Within r²SCAN+U, the (001) MnO11P3Sr2 surface (P2_1/c, monoclinic) (top layer a half-occupied layer of O, then a half-occupied layer of O and P) is found to have a displacement of surface oxygen atoms away from the middle of the slab of -0.18 Å.

the (110) Al2ScZr surface (P4/mmm, tetragonal) (top layer Al2ScZr, then Al2ScZr) was studied in r2SCAN meta-GGA, where its displacement of surface scandium atoms away from the middle of the slab equals 0.11 Å, its displacement of surface zirconium atoms away from the middle of the slab equals 0.01 Å and its displacement of surface aluminum atoms away from the middle of the slab equals -0.11 Å.

Within r2SCAN meta-GGA, the (001) CuNi2Ti surface (Pmmn, orthorhombic) (top layer 2 Ni, then Cu) is found to have a displacement of surface nickel atoms away from the middle of the slab of -0.09 Å.

the (0001) Al2ILa2 surface (P6_3/mmc, hexagonal) (top layer a half-occupied layer of I, then La) was studied in r²SCAN+rVV10, where its displacement of surface iodine atoms away from the middle of the slab equals -0.05 Å.

the (0001) Pd2Se3Tl surface (P-3m1, trigonal) (top layer Tl, then 3 Se) was studied in r2SCAN meta-GGA, where its displacement of surface thallium atoms away from the middle of the slab equals -0.05 Å.

Within r²SCAN+rVV10, the (100) AsBBaS4 surface (Pnma, orthorhombic) (top layer S, then BAs, 2 S and S) is found to have a displacement of surface sulfur atoms away from the middle of the slab of -0.10 Å.

the (0001) Ge2LaMgPd2 surface (P-3m1, trigonal) (top layer a half-occupied layer of La, then Ge) was studied in r2SCAN meta-GGA, where its displacement of surface lanthanum atoms away from the middle of the slab equals -0.38 Å.

the (100) O6Sn3W surface (C2/c, monoclinic) (top layer 0.5 Sn (out of Sn2O), then a half-occupied layer of O, a half-occupied layer of O, O, Sn1.5O (out of Sn2O) and SnW) was studied in r²SCAN+rVV10, where its displacement of surface tin atoms away from the middle of the slab equals -0.18 Å.

Within r²SCAN+rVV10, the (001) stannite Ag2CdS4Sn surface (top layer a half-occupied layer of Ag, then 2 S) is found to have a displacement of surface silver atoms away from the middle of the slab of -1.20 Å.

Within r2SCAN meta-GGA, the (110) Ga4O7Sr surface (C2/c, monoclinic) (top layer GaO, then O) is found to have a displacement of surface gallium atoms away from the middle of the slab of -0.50 Å and a displacement of surface oxygen atoms away from the middle of the slab of 0.01 Å.

The (10-1) surface of Ca4SiN4 (P21/c) (ending in Si over N) was studied in r2SCAN meta-GGA, where its displacement of surface silicon atoms away from the middle of the slab equals -0.47 Å.

Within r2SCAN meta-GGA, the (111) surface of bixbyite In2O3 (Ia-3) (ending in 3 O over 3 O and 3 O) is found to have a displacement of surface oxygen atoms away from the middle of the slab of -0.02 Å.